Calculated properties

MACE-MPA-0 (machine-learned potential) predicts that Al$_2$AsBi (I$\bar{4}$2d) has a formation energy from the elements of -0.15 eV per atom.